Simulation summary

Formula	Symmetry	Case	Method	Remark	Result
tetragonal ordered In0.5Al0.5P	No. 115	Gd-for-In substitution	HSE06	-	only stable charge state 0.00 e
amorphous InGaO_x (In/Ga = 1/5)	-	Ga atom (bonded to 6 O; to 5 O without the defect; 2.57 Å from the defect) at an O vacancy (charge +2; the missing O was bonded to 1 In and 2 Ga; nearest metals In at 1.9 Å, Ga at 2.0 Å, Ga at 2.6 Å, Ga at 2.7 Å and In at 3.3 Å)	LAK on r²SCAN geometries	such values missed their lab check; a learned potential made the glass; includes a lasting rearrangement of the glass	NQCC C_Q for Ga-71 -11.5 MHz
additional H atom in a-Ta4N	-	individual cell, highest-lying saddle on the easiest path for long-range transport, Ta at 1.83, 1.92, 1.95 Å, zero-point vibrational energy omitted	r2SCAN	not checked against measurements; for H in metallic glasses such barriers are mostly above the measured ones; a learned potential made the glass	Ea,perm (per atom, vs. H2 gas) 0.09 eV; Ea,diff 0.70 eV
P63mc phase of ZnO incorporating 1.2×10²¹ Mo atoms per cm³ in place of 2.78% of its Zn atoms	-	periodically repeated neutral impurity with 3m point symmetry, at the pure host's r2SCAN lattice constants, SOC not included	HSE06 on r²SCAN geometries	not checked against measurements; unreliable, as the coarse k-mesh may polarize the carriers falsely	VB edge exchange splitting (minority spin minus majority spin) 0.043 eV; difference in conduction band edge energy between spin channels (minority minus majority) 0.315 eV
clean GaN(10-10)	-	O atom (bonded to O, and to N of the surface) of intact adsorbed O2, surface concentration Γ = 1.01 nm⁻²	r²SCAN ΔSCF on r²SCAN+rVV10 geometries	not checked against measurements	O 1s XPS shift due to initial-state effects, relative to O with 2 bonded H neighbors in H2O vapor 1.95 eV
amorphous InGaZnO4 cooled from the melt at 3 K/ps	-	O atom (bonded to 3 In and 1 Ga; 2.75 Å from the defect) at an O vacancy (charge +2; the missing O was bonded to 2 In and 1 Ga; nearest metals Ga at 2.3 Å, In at 2.5 Å, Zn at 2.6 Å, In at 2.9 Å and Zn at 3.2 Å)	r2SCAN	such values missed their lab check; a learned potential made the glass; includes a lasting rearrangement of the glass	¹⁷O quadrupole coupling constant (C_Q) 2.83 MHz; asymmetry parameter η of the electric field gradient tensor 0.82
polar o-phase (Pca21) ZrO2 (101) film with 8 layers of metal ions and vacuum on both sides	-	polar axis [001], HF-covered surfaces (1 HF/37 Å² each)	r²SCAN+rVV10	not checked against measurements; it may have no barrier to the lower form; only metastable	mean cation q_Bader (cation layer 7 from the +P face) 2.68 e; mean cation q_Bader (cation layer 8 from the +P face) 2.67 e
amorphous GaZnO_x (Ga/Zn = 1/1)	-	O atom (of a hydroxyl; neighbours Ga at 1.88 Å (which has 4 O), Zn at 1.94 Å (4 O); H at 0.981 Å; 0.98 Å from the defect) at interstitial H (charge +1; as a hydroxyl; nearest metals Zn at 2.3 Å, Zn at 2.3 Å, Ga at 2.4 Å, Zn at 2.5 Å and Ga at 3.0 Å)	LAK ΔSCF on r²SCAN geometries	a learned potential made the glass; without the cell's charged background, about 0.2 eV higher per unit of positive charge	EB(O 1s) − ⟨EB(O 1s, defect-free film)⟩ 1.77 eV
interstitial Zn in amorphous Ti42Si8N50	-	atom relaxed after insertion at the largest voids, unweighted mean over sites	r2SCAN	a learned potential made the glass	Bader effective charge of Zn at its stable site, positive for electron loss 0.52 e; Zn Bader volume at the local minimum 14.0 Å3; m_Zn at the local minimum 0 Bohr magnetons; minimum interatomic distance to Zn at its resting site 2.07 Å
missing O atom near the interface of amorphous HfO2 with amorphous SiO2	-	2.0 Å into the amorphous HfO2 from interface 2, total charge +1, reaction: H in the O vacancy → the vacancy + H on a nearby anion	r²SCAN + transition-state theory with a kT/h prefactor	one path at one site in one model; not checked against measurements	order of magnitude, log10(k/s⁻¹), of the forward rate with zero-point vibrational energy correction at 125 °C -27.9; order of magnitude, log10(k/s⁻¹), of the forward rate with zero-point vibrational energy correction at 400 °C -11.0; log10(k_reverse [s⁻¹]) at 125 °C, incl. ZPE 5.3; log10(k_reverse [s⁻¹]) at 400 °C, incl. ZPE 8.7
amorphous Al2O3/bixbyite In2O3(001) heterostructure containing a near-interface N_O center with extra H	-	depth into In2O3 (bixbyite) from interface 1: 7.2 Å	HSE06	one site in one model; the defect moves or rebonds away from this site; an unsure charge correction; the passivant doesn't stay bonded at the defect; a nearby site is lower; a lower state of another sort isn't counted; not checked against measurements	binding energy of H relative to a free H atom (positive if bound), charge state +4 before and after binding 3.22 eV
slab of Si(100)-(2×1) with each dimer atom capped by one H and 0.8 caps per nm² subsequently exchanged for I	-	recoil ejection of I from the surface, T = 0 K, cell area A = 1.18 nm², outward recoil ⊥ surface, outermost I bound to 1 surface Si	HSE06 on r²SCAN geometries	the same calculation in r2SCAN missed its lab check on differences between elements' cohesive energies	unrelaxed removal energy of neutral I (all atoms fixed) 3.07 eV